Computed values

Within r²SCAN-D4//ωB97X-D3(BJ), the gas-phase reaction CH3C(O)OH + Si(OCH3)(OSiH3)3 → Si(OH)(OSiH3)3 + CH3OC(CH3)O (second reactant: a molecular model of a methoxy group; surface modeled: silica) (remark: not checked against measurements) is found to have an activation enthalpy at 298 K relative to the separated reactants on the singlet surface of 209.7 kJ mol⁻¹.
Within PBEsol ΔSCF on HSE06 geometries, a Si atom (bonded to 3 N at 1.86 to 2.04 Å; 0.0 Å from the defect's centre; 1.0 Å into the amorphous Si3N4 from the interface at the N face (000-1) of Al0.25Ga0.75N) at a Si dangling bond (backed by three N) (charge -1; 1.0 Å into the amorphous Si3N4 from the interface at the N face (000-1) of Al0.25Ga0.75N) in a stack of polar-oriented Al₀.₂₅Ga₀.₇₅N with Si₃N₄ overlayers (remark: atoms' shifts narrowly missed their lab check; one small model of the interface; the frozen core made Si's shifts 12% too large in test molecules) is found to have a Si 2p core-level shift (CLS) referenced to the same atom in the defect-free cell of -1.54 eV, an initial-state contribution to the Si 2p core-level shift relative to the same atom without the defect of -1.24 eV and a final-state contribution to the Si 2p core-level shift relative to the same atom without the defect of -0.30 eV.
Within ωB97M-V//ωB97X-D3(BJ), gaseous WCl3 (name: tungsten trichloride) is found to have a W 5d component of the MO hosting the attached electron after geometry relaxation of the anion of 65 %, a Cl 3p component of the MO hosting the attached electron after geometry relaxation of the anion of 24 %, a W 6s component of the MO hosting the attached electron after geometry relaxation of the anion of 6 % and a r.m.s. radius of the attached electron's orbital in the geometry-optimised anion of 1.7 Å.
Ru substituting for Al at the (211) twin boundary in θ-CuAl₂ (solute concentration at the boundary of 1 atom/0.74 nm²) was studied in r²SCAN (remark: not checked against measurements), where its energy of the solute at its most stable segregation site minus that on a substitutional site in bulk CuAl₂ equals -1.12 eV.
The reaction pyridine → C5H5N* (in which its C bonds to the surface's O) on amorphous RuO₂ film on Ru(0001) bearing 3.8 OH/nm² (model of the native oxide on Ru) (cell footprint 1.57 nm², gas pressure set to 10 Pa) was studied in transition-state theory on r²SCAN+rVV10 (remark: this method missed its lab check on sticking probabilities; a higher saddle may lie on the way; includes a rearrangement of the surface; one patch of a glass that a learned potential made; with estimated vibrations), where its log10(A / s⁻¹) for the reaction from the adsorbed state at 250 °C equals 12.4 and its decadic logarithm of the rate coefficient in s⁻¹ for reaction out of the adsorbed state at 250 °C equals -8.2.
Within HSE06, P21/c ZrO₂ co-doped with 3.12% Sc on the cation sublattice and 1.56% Cl on the anion sublattice (no applied stress, one SQS realization with cell contents Zr₃₁ScO₆₃Cl) is found to have a mean static dielectric constant at fixed strain of 19.7, a smallest principal static relative permittivity, strain-clamped of 16.5, an intermediate principal static κ at fixed strain of 20.6 and a highest principal static k value at fixed strain of 22.0.
Within r²SCAN+rVV10//rev-vdW-DF2, the Rh(211) surface with adsorbed single Rh atoms (slab cell with a surface area of 1.07 nm²) (remark: not checked against measurements; at best metastable in rev-vdW-DF2; a forced packing, past saturation; the slab's lower magnetic state isn't used) is found to have a ΔE_f per adsorbate at 17.8 nm^-2 vs. Rh(s), mean of 0.27 eV.
Within r²SCAN+rVV10, a free-standing (101) film of 5 cation layers cut from tetragonal (P42/nmc) HfO2 (indexed on a 3.6 × 3.6 × 5.2 Å cell, with 1 NH3 taken up on each face per 45 Å² cell) (remark: not checked against measurements; it may have no barrier to the lower form; sensitive to the arrangement of H; only metastable; the k-mesh can miss a band edge) is found to have an energy from the valence band maximum to the vacuum level (average of both surfaces) of 5.77 eV, an electron affinity averaged over both surfaces of 1.01 eV and a computed energy band gap (counting any surface states) of 4.76 eV.
A Zn atom (neighbours O at 1.92, 2.05 and 2.05 Å; H at 1.66 Å; nearest metal Zn at 2.72 Å; 1.66 Å from the defect) at an O vacancy holding one H (charge -1; as H on metal; the missing O was bonded to 1 In and 3 Zn; nearest metals Zn at 1.8 Å, Zn at 2.2 Å, In at 2.3 Å, Zn at 2.5 Å and Zn at 3.1 Å) in amorphous In-Zn oxide (In:Zn = 1:5) was studied in HSE06 ΔSCF on r²SCAN geometries (remark: not checked against measurements; a learned potential made the glass; it may ionize in a larger cell; metals trap two of the electrons, and in HSE06 such forms are almost never as stable as charge +1; without the cell's charged background, about 0.2 eV higher per unit of positive charge), where its Zn 2p BE shift vs. mean Zn BE of the defect-free film equals 0.41 eV.
Within HSE06, Snᵢ migration in monoclinic ZrO₂ (path: the lowest for long-range travel along one line, charge +4) (remark: not checked against measurements) is found to have an E_mig of 2.25 eV, a migration volume (positive if pressure raises the barrier) of 5.2 Å3, a dE_m/dε for in-plane biaxial strain, (001) plane (ε > 0 in tension) of -66 meV/% and a strain coefficient of the migration energy under uniaxial tension along [100] of -62 meV/%.
The reaction O-H* + RuCp2 → O-Ru(C5H5)* + CpH (first ligand exchange) on α-Al₂O₃(0001), hydroxylated, 15.3 bridging OH groups/nm² (in-plane supercell area 1.37 nm²) was studied in r²SCAN+rVV10 (remark: this method missed its lab check on barriers; a lower path may exist; includes a rearrangement after desorption), where its overall reaction barrier, maximum energy rise from any state to a subsequent state, including product desorption equals 3.49 eV.
Within TASK on r²SCAN geometries, β-Ga2O3 (C2/m) with W on 4.17% of the Ga sites (1.6×10²¹ cm⁻³) (periodic array of neutral dopants, site beside 6 O, at the undoped r2SCAN lattice, site symmetry m, no spin-orbit coupling) (remark: not checked against measurements) is found to have a valence-band shift ΔE_v relative to the undoped crystal, aligned at the host cores of -0.033 eV, a fraction of spectral weight preserved at the valence band edge of 98 %, a fraction of the valence band edge state on tungsten of 0.1 %, an energy of the minority-spin valence band edge relative to the majority-spin edge of 0.017 eV, a conduction-band shift ΔE_c relative to the undoped crystal, aligned at the host cores of 0.111 eV and a conduction-band-edge spectral weight after doping of 92 %.